DFT results

Within linear response in LDA, CaRu2P2 [I4/mmm] is found to have a largest Stoner product of 0.34.
Zr2CN [R-3m, No. 166] was studied in linear response in LDA, where its largest Stoner product equals 0.34.